First-principles data

With r2SCAN meta-GGA, we obtain for YCuBC (No. 129) a number of electrons in occupied 4d states per Y atom of 1.9, a number of electrons in occupied 3d states per Cu atom of 9.6, an occupied Cu 3d band center relative to the Fermi level of -3.52 eV, a number of electrons in occupied 2p states per B atom of 2.7, a number of electrons in occupied 2p states per C atom of 3.3 and an occupied C 2p band center relative to the Fermi level of -3.15 eV.
With r2SCAN+U, we obtain for infinite-layer SrFeO2 a bandgap pressure coefficient αP of -22.5 meV/GPa, a computed derivative of the band gap with respect to ln V of 2.45 eV, a computed derivative of the smallest direct gap with respect to ln V of 2.87 eV, a logarithmic volume derivative of the magnetic moment of 0.10 and a bulk modulus (K) of 109 GPa.
Calculations on Sc8IrIn2 (Immm) with r2SCAN meta-GGA yield a main component Vzz of the EFG tensor at In of -4.98 ×10²¹ V/m², an In-site field-gradient asymmetry parameter of 0.33, an In quadrupolar coupling magnitude of 92.9 MHz and a highest zero-field quadrupole resonance frequency of the In nuclei of 15.3 MHz.
Calculations on PbCo3(P2O7)2 (P21/c) with r2SCAN+U yield a largest sphere-integrated spin magnetisation of 2.65 Bohr magnetons, a mean spin-splitting energy over the uppermost 1 eV of the occupied bands of 0.014 eV, an average spin splitting in the lowest 1 eV of unoccupied states of 0.008 eV and a ΔE (lowest non-altermagnetic order minus lowest altermagnetic order) of 0.9 meV per magnetic atom.
Calculations on LuCmV2O8 (I-4m2) with HSE06 hybrid DFT yield a computed band-gap energy of 3.98 eV.
Calculations on LaMg8Zn4 (No. 139) with r2SCAN meta-GGA yield an average La Bader charge of 1.01 e and an average Zn Bader charge of -2.41 e.
With r2SCAN meta-GGA, we obtain for Cr3GeC (No. 63) an average Cr Bader charge of 0.84 e, an average Ge Bader charge of -0.91 e and an average C Bader charge of -1.62 e.
Calculations on NaBiTe2 (No. 166) with r2SCAN shifted to the HSE06 gap with spin–orbit coupling yield a computed absorption edge offset above Eg of 0.12 eV, a direct optical absorption onset E_onset at 10 μm⁻¹ of 1.23 eV, a direct absorption coefficient at 589 nm of 31 per μm and a η_max of an ideal 0.5 μm thick solar cell (direct transitions only) of 24.7 %.
Calculations on K3LuCl6 (No. 148) with r2SCAN+rVV10 yield an energy separation between the two highest valence bands of 0.01 eV.
Calculations on CaAgGe (No. 44) with r2SCAN meta-GGA yield a ΔEf of -0.52 eV atom⁻¹.
Calculations on Tl4Tb3YS8 (No. 166) with r2SCAN+rVV10 yield an electron DOS effective mass of 2.3 mₑ, an effective density of states at the conduction band edge at room temperature of 8.8e+19 per cm³, an energy distance from the lowest conduction band to the next of 0.00 eV, a valence-band hole effective mass of 0.36 mₑ, a mdh* of 0.40 mₑ and a VB effective density of states at room temperature of 6.3e+18 per cm³.
With HSE06 hybrid DFT, we obtain for Cs2YGaBr6 (No. 14) a computed band-gap energy of 3.97 eV.